Cl1 In1 S2 Sr1 [No. 12], lattice fixed to that of SrBiS$_{2}$Cl
functional: WC
computed smallest direct gap: 1.268 eV

Al1 Au1 Ti1 [No. 216], lattice fixed to that of HfAuAl
functional: PBEsol0
computed smallest direct gap: 1.792 eV

Ag2 Li1 S4 Sb1 [No. 82]
functional: DFT (r2SCAN)
computed smallest direct gap: 1.159 eV

Cs3 Cu2 P2 Rb1 [No. 6], (100) in-plane biaxial strain of -2.4%
functional: hybrid DFT (HSE06)
computed smallest direct gap: 1.689 eV

Cr1 O4 Sn1 [No. 198]
functional: hybrid DFT (HSE06)
computed smallest direct gap: 3.030 eV
hole eff. mass (directional harmonic avg.): 2.717 mₑ

Li4CuNF2 [Immm]
functional: AK13
computed smallest direct gap: 2.386 eV

10H-ZnS
functional: MN15-L
computed smallest direct gap: 3.038 eV
experiment: ZnS (β, F-43m): band gap 3.6 eV (0 K)

SiN2 [Pa-3], +2% uniaxial strain along [111], other dimensions held
functional: M05
computed smallest direct gap: 7.753 eV